According to SevenNet-0 (machine-learned potential), BaGa2O4 (barium gallate) in Pnma has a mean atomic volume of 13.2 Å³/atom.
At the rVV10 level, Np2Se5 in P42/nmc (remark: doubtful: the k-mesh, or the interpolation on it, may be too coarse) shows a net spin moment of 0.91 μB per atom.
According to SCAN+rVV10, C10Cl4N4S4 in P2_1/c (remark: doubtful) has a me* of 4.44 m_e.
At the rev-vdW-DF2 level, HfSnS2Te2 in Imma shows a theoretical band gap of 0.00 eV.